First-principles data

formula & symmetry & method & remark & mixing energy relative to Y$_3$InN$_4$ and Y$_3$InP$_4$ in the Pm-3m structure [meV atom⁻¹] \\
\hline
InY$_3$PN$_3$ & P4/mmm & SevenNet-0 (machine-learned potential) & doubtful: the cell and its end members may not have kept one structure & 278.7 \\